| crystal | space group | system | measured | theory | remark | result |
|---|---|---|---|---|---|---|
| tetragonal AuBaGeIn2 | I4mm | neutral indium-on-gold antisite defect (In_Au), 25-atom cell, from the pure elements | - | rev-vdW-DF2 | doubtful: it includes the strain energy of another functional's geometry | formation energy 1.06 eV |
| tetragonal In4SrY3 | P4/mmm | - | - | r2SCAN | - | a-axis lattice constant 5.397 Å; unit-cell parameter c 7.656 Å |
| tetragonal Pt4Sb4Zr3 | I-42m | neutral antimony-site vacancy (V_Sb) (8-fold site), 33-atom cell, from the pure elements | - | PBEsol | - | formation energy 4.68 eV |
| monoclinic Al2Au4Sr3 | C2/m | silver substitutional on gold (Ag_Au) (3-fold site), 1 in 12 | - | PET-OMat-S (machine-learned potential) | - | substitution energy 0.98 eV |
| trigonal Ca2MgO3(11-20) surface | P-3m1 | 8.1 Å film | - | PBEsol | - | surface energy 1.59 J/m² |
| trigonal Si6Ti9V | P312 | neutral titanium interstitial (Ti_i), 32-atom cell, from the pure elements | - | PET-OMAD-S (machine-learned potential) | - | formation energy 2.13 eV |
| orthorhombic MoSTe | Imm2 | 2D sheet, 2 layers | - | r2SCAN | - | theoretical lowest direct bandgap 1.254 eV |
| MgAl2GeO6 | C2/c | (100) surface, 7.9 Å film | - | HSE06 | - | theoretical lowest direct bandgap 4.896 eV |
| FeSi2 | Cmce | Cu substituting for Si (site 1 of 2), 1 in 16 | - | BEEF-vdW | doubtful: the moment doesn't fit the electron count, so bands are partly filled on this k-mesh | cell spin magnetic moment 2.029 Bohr magnetons; maximum spin magnetic moment on a single atom 0.901 Bohr magnetons |
| orthorhombic As3Ga4N | Amm2 | neutral gallium interstitial (Ga_i), 32-atom cell, from the pure elements | - | HSE06 | doubtful: it includes the strain energy of another functional's geometry | formation energy 0.59 eV |
| tetragonal GaRu4Sc5(101) surface | P4/mmm | 9.4 Å film | - | HSE06 | - | WF 3.60 eV |
| orthorhombic Al6Co2Ni2RhRu | Pmm2 | - | - | HISS | doubtful | atomic volume 12.2 A^3/atom |
| MgCd2Hg2O5 | C2/m | - | - | r2SCAN | - | mean interatomic distance between cadmium and its 6 nearest neighbouring atoms 2.367 Å; mean interatomic distance between mercury and its 6 nearest neighbouring atoms 2.457 Å |
| trigonal HNi2 | P-3m1 | - | NiH0.5 (alloy): formation enthalpy = -2.2 kJ/mol (298 K, calorimetry) | HSE06 | doubtful: it includes the strain energy of another functional's geometry | E_form 0.04 eV/atom |
| MgAu5Bi | P4/mmm | Ag substituting for Au (12-fold site), 1 in 20 | - | r²SCAN+SOC | - | DOS within ~0.4 eV of EF 0.337 states/eV per atom |
| orthorhombic iron monoaluminide | Imma | neutral iron-on-aluminum antisite defect (Fe_Al), 36-atom cell | - | SOGGA11 | - | DOS within ~0.4 eV of EF 0.949 states/eV per atom; spin polarization around the Fermi energy -10.83 %; cell spin magnetic moment 29.37 Bohr magnetons; maximum spin magnetic moment on a single atom 2.166 Bohr magnetons |
| orthorhombic phosphorus pentabromide | Pbcm | neutral oxygen interstitial defect (O_i), 48-atom cell | - | r²SCAN0 | - | theoretical widest DOS gap near the Fermi level EF 3.114 eV; theoretical gap between the highest occupied and lowest unoccupied levels 3.114 eV |
| Cd2SSe | I-42d | - | - | HSE06 | - | theoretical lowest direct bandgap 1.740 eV |
| AlW4 | I4/m | - | - | HISS | - | DOS within ~0.4 eV of EF 0.327 states/eV per atom |
| Nb4Mo8IrRh3 | Cm | - | - | r2SCAN | - | DOS within ~0.4 eV of EF 1.027 states/eV per atom; mixing energy relative to NbMo2Ir and NbMo2Rh in the Ama2 structure -0.722 meV atom⁻¹ |
| tetragonal CaCo2PSi | I4mm | - | - | r²SCAN+rVV10 | - | DOS within ~0.2 eV of EF 0.522 states/eV per atom |
| MgSnFeF6 | C2 | (100) surface, 5.3 Å film | - | HSE06 | - | electron affinity (EA) 2.00 eV |
| ScTe4 | P4/mcc | (100) surface, 12.6 Å film | - | r²SCAN+SOC | - | electron affinity (EA) 4.64 eV |
| orthorhombic CuS2Y(001) surface | P212121 | 6.2 Å film | - | LDA | doubtful: it includes the strain energy of another functional's geometry | surface energy 0.78 J/m² |
| cubic HoIn3(111) surface | Pm-3m | 5.3 Å film | - | PBEsol+SOC | - | WF 3.59 eV |
| rhombohedral CsS2Sc(11-20) surface | R3m | 9.6 Å film | - | r2SCAN | - | electron affinity (EA) 1.91 eV |
| cubic thallium chloride(001) surface | Fm-3m | 9.5 Å film | - | PBEsol | - | ionisation energy 5.41 eV |
| tetragonal Ni8Pt | I4/mmm | - | - | HSE06 | - | total magnetic moment per atom 0.80 μB/atom |
| hexagonal C3FLa2NaO9 | P-6m2 | sulfur substitutional on oxygen (S_O) (3-fold site), 1 in 27 | - | DD-RSH-CAM | - | theoretical widest DOS gap near the Fermi level EF 7.287 eV; theoretical gap between the highest occupied and lowest unoccupied levels 7.287 eV |
| Pb6Se5 | C2/m | - | - | r2SCAN | - | E_form -0.51 eV/atom |
| MnPd4 | I4/m | (001) surface, 3.9 Å film | - | PBEsol | not the ground state | surface energy 1.88 J/m² |
| rhombohedral Au3Sc4Sn | R-3m | - | - | r2SCAN | - | DOS within ~0.4 eV of EF 0.667 states/eV per atom |